Simulation summary

Q: What does rev-vdW-DF2 give for cyclo[CH2CH2CH2CH2CH] on the Al-terminated D0₂₃-ZrAl3 (110) facet?
A: The closest C(ads)–Al(surf) contact is 2.04 Å and the maximum C-C bond length within the adsorbate is 1.55 Å.

Task: estimate the rev-vdW-DF2 result for CH2NH adsorbed on Al-terminated Ni2Al3(10-11).
Answer: closest C(ads)–Al(surf) contact 2.08 Å, closest N(ads)–Al(surf) contact 1.97 Å, intra-adsorbate C–H bond length 1.10 Å, intra-adsorbate C–N bond length 1.51 Å and intra-adsorbate N–H bond length 1.03 Å

Task: estimate the rev-vdW-DF2 result for CCCHCC adsorbed on RuAl(110) exposing both Al and Ru atoms.
Answer: closest C(ads)–Al(surf) contact 1.99 Å, closest C(ads)–Ru(surf) contact 1.99 Å, maximum C-C bond length within the adsorbate 1.45 Å and intra-adsorbate C–H bond length 1.10 Å

Q: What does rev-vdW-DF2 give for CH3 adsorbed on Al/Ni-terminated NiAl(110) precovered with 7.5 CH3 per nm² (0.94 nm² cell) (remark: the layer rearranges into a lower form than its reference)?
A: The closest C(ads)–Al(surf) contact is 2.16 Å, the closest C(ads)–Ni(surf) contact is 2.26 Å and the intra-adsorbate C–H bond length is 1.11 Å.

Q: What does rev-vdW-DF2 give for CH2CH adsorbed on Al/Rh-terminated RhAl(110) precovered with 15.8 Al per nm² (1.01 nm² cell) (remark: the surface itself rearranges)?
A: The closest C(ads)–Al(surf) contact is 1.99 Å, the maximum C-H bond length within the adsorbate is 1.11 Å and the C-C bond length of the adsorbed species is 1.54 Å.

Q: What does rev-vdW-DF2 give for CH3 adsorbed on Al-terminated θ-CuAl2(001) precovered with 2.2 Me-amd per nm² (1.83 nm² cell, Me-amd: N,N'-dimethylacetamidinate) (remark: the layer has a lower arrangement that the search missed)?
A: The closest C(ads)–Al(surf) contact is 2.02 Å and the intra-adsorbate C–H bond length is 1.10 Å.

Task: estimate the rev-vdW-DF2 result for CH3 on Al/Ir-terminated IrAl(110) at an initial Al adatom coverage of 3.9 × 10¹⁴ cm⁻² (slab cell with a surface area of 1.02 nm²).
Answer: closest C(ads)–Al(surf) contact 1.96 Å and intra-adsorbate C–H bond length 1.10 Å